DFT results

| formula | symmetry | theory | calculated smallest direct gap [eV] |
|---|---|---|---|
| CsRbCd₂P₂ | P4mm | DFT-PBEsol | 0.562 |